## GdNbO4(010) (C2/c)/4H SiC(11-20) interface
r2SCAN+rVV10 results
work of separation: 2.92 J/m²
shortest distance across: 1.69 Å
interface dipole: -1.11 eV

## Cd/Cd2SeTe(110) Schottky junction
r2SCAN with HSE06 band edges results
remark: this method failed a lab check: a barrier's change between two contacts on one III–V crystal; this method failed a lab check: a barrier's change between two nitrides or other such compounds on Si or Ge
electron barrier: 0.0247 eV
hole barrier: 1.07 eV